LiNbO3-type magnesium metasilicate, -2.4% uniaxial strain along [1-100] | PBE+D3(BJ) | strain-induced change in total energy 6.486 meV/atom | σ (uniaxial, tension positive) -10.16 GPa
Cs2Pb2Br5I (space group Cmmm), +1.6% biaxial strain in the (010) plane, other dimensions held | PBEsol | strain-induced change in total energy 3.241 meV/atom | ⟨σ_∥⟩ (tension positive) 0.778 GPa
tetragonal Al₄Cu₃Pt (space group #123), +3% biaxial strain in the (001) plane | EAM (force field) | strain-induced change in total energy 7.833 meV/atom | ⟨σ_∥⟩ (tension positive) 2.987 GPa
monoclinic ordered In₀.₅Ga₀.₅Se₀.₇₅Te₀.₂₅ (space group #8), +2% biaxial strain in the (100) plane | PBE+D3(BJ) | strain-induced change in total energy 5.586 meV/atom | ⟨σ_∥⟩ (tension positive) 1.534 GPa
tetragonal ordered Mg₀.₅Zn₀.₅O (space group #115), +1% biaxial strain in the (001) plane | PBE | strain-induced change in total energy 0.691 meV/atom | ⟨σ_∥⟩ (tension positive) 0.948 GPa
rhombohedral GaIn₂ScO₆ (space group #146), -0.8% uniaxial strain along [11-20] | MACE-MPA-0+D3(BJ) (machine-learned potential) | strain-induced change in total energy 0.460 meV/atom | σ (uniaxial, tension positive) -1.548 GPa
zinc-blende GaN (space group F-43m), +2.25% uniaxial strain along [001], other dimensions held | Tersoff (force field) | strain-induced change in total energy 5.047 meV/atom | σ (uniaxial, tension positive) 6.245 GPa
β-Zr₂N₂S, +1.5% shear strain between [1-100] and [11-20] | PET-MAD-S 1.6 (machine-learned potential) | strain-induced change in total energy 0.437 meV/atom | shear stress component 0.682 GPa
orthorhombic ordered BaZr₀.₅Ti₀.₅O₃ (space group #25), +1.5% uniaxial strain along [001] | PET-MAD-S 1.6 (machine-learned potential) | strain-induced change in total energy 1.676 meV/atom | σ (uniaxial, tension positive) 2.453 GPa
indium phosphide, +2.4% uniaxial strain along [001] | PBE+D3(BJ) | strain-induced change in total energy 2.559 meV/atom | σ (uniaxial, tension positive) 1.384 GPa
rhombohedral ordered Ge₁.₅Si₁.₅N₄ (space group #146), +3% shear strain between [0001] and [11-20] | PET-OMat-S (machine-learned potential) | strain-induced change in total energy 3.287 meV/atom | shear stress component 3.251 GPa
monoclinic SnHfCl₈ (space group #3), -3% uniaxial strain along [100] | PBE+D3(BJ) | strain-induced change in total energy 2.885 meV/atom | σ (uniaxial, tension positive) -0.978 GPa
InAlP2 (space group P-4m2), -1% uniaxial strain along [001] | MACE-MPA-0 (machine-learned potential) | strain-induced change in total energy 0.517 meV/atom | σ (uniaxial, tension positive) -0.703 GPa
Pb2ZrTiO6 (space group Amm2), +1.5% biaxial strain in the (001) plane | SevenNet-0 (machine-learned potential) | strain-induced change in total energy 2.187 meV/atom | ⟨σ_∥⟩ (tension positive) 1.706 GPa
Sb₂SeTe₂, two-dimensional (2D) nanosheet, -1.5% biaxial strain in its plane | PBEsol | strain-induced change in total energy 3.759 meV/atom | average in-plane stress σ_2D (+ tensile, − compressive) -1.335 N/m
tetragonal ZrBa₂Te₄ (space group #139), -2.4% biaxial strain in the (001) plane | PBEsol | strain-induced change in total energy 12.51 meV/atom | ⟨σ_∥⟩ (tension positive) -2.318 GPa
tetragonal SnTi₂Pb₃O₉ (space group #99), +1.5% biaxial strain in the (001) plane | PBEsol | strain-induced change in total energy 2.722 meV/atom | ⟨σ_∥⟩ (tension positive) 2.524 GPa
orthorhombic Pt₃Ru₅ (space group #25), -2% uniaxial strain along [100] | PET-OMAD-S (machine-learned potential) | strain-induced change in total energy 7.406 meV/atom | σ (uniaxial, tension positive) -8.837 GPa
Na3LiS4 (space group P-3m1), -1.2% biaxial strain in the (0001) plane | PBEsol | strain-induced change in total energy 1.654 meV/atom | ⟨σ_∥⟩ (tension positive) -1.040 GPa
monoclinic ordered TaAs₁.₅P₀.₅ (space group #8), +2% uniaxial strain along [001] | PET-OMat-S (machine-learned potential) | strain-induced change in total energy 4.655 meV/atom | σ (uniaxial, tension positive) 4.070 GPa
tetragonal GaLaBaO₄ (space group #107), -1.5% uniaxial strain along [001] | PBE | strain-induced change in total energy 1.264 meV/atom | σ (uniaxial, tension positive) -1.852 GPa
tantalum disulfide, two-dimensional (2D) nanosheet, -1.5% biaxial strain in its plane | PET-MAD-S 1.6 (machine-learned potential) | strain-induced change in total energy 5.665 meV/atom | average in-plane stress σ_2D (+ tensile, − compressive) -1.937 N/m
CuAu-ordered Al₀.₅Ga₀.₅As, -1.5% biaxial strain in the (110) plane | GFN1-xTB (tight binding) | strain-induced change in total energy 2.761 meV/atom | ⟨σ_∥⟩ (tension positive) -1.314 GPa
rhombohedral VTiO₃ (space group #148), +2% biaxial strain in the (11-20) plane, other dimensions held | PET-OMat-S (machine-learned potential) | strain-induced change in total energy 9.158 meV/atom | ⟨σ_∥⟩ (tension positive) 6.421 GPa
hcp Hf (space group P63/mmc), +1.5% biaxial strain in the (10-10) plane | PET-OMAD-S (machine-learned potential) | strain-induced change in total energy 5.002 meV/atom | ⟨σ_∥⟩ (tension positive) 2.266 GPa
hexagonal Al₃ScC₃ (space group #194), -1% uniaxial strain along [0001] | PBEsol | strain-induced change in total energy 1.114 meV/atom | σ (uniaxial, tension positive) -3.033 GPa
orthorhombic GeSiCSn (space group #31), -1% uniaxial strain along [001] | LDA | strain-induced change in total energy 0.751 meV/atom | σ (uniaxial, tension positive) -1.362 GPa
rhombohedral barium hexafluorogermanate (space group #166), +2.4% biaxial strain in the (0001) plane, other dimensions held | WC | strain-induced change in total energy 5.555 meV/atom | ⟨σ_∥⟩ (tension positive) 2.408 GPa
tetragonal ordered Sc₀.₂₅Ga₀.₂₅Al₀.₅N (space group #111), +1.6% biaxial strain in the (001) plane | PBEsol | strain-induced change in total energy 3.383 meV/atom | ⟨σ_∥⟩ (tension positive) 2.902 GPa
cubic titanium dioxide (space group #227), +3% biaxial strain in the (001) plane | PBE | strain-induced change in total energy 8.292 meV/atom | ⟨σ_∥⟩ (tension positive) 1.860 GPa
stannite-type ZnCu₂GeTe₄, +1.5% uniaxial strain along [001] | PBEsol | strain-induced change in total energy 0.784 meV/atom | σ (uniaxial, tension positive) 0.624 GPa
cubic nickel disilicide (space group #225), -0.75% biaxial strain in the (001) plane | GFN1-xTB (tight binding) | strain-induced change in total energy 0.188 meV/atom | ⟨σ_∥⟩ (tension positive) -0.112 GPa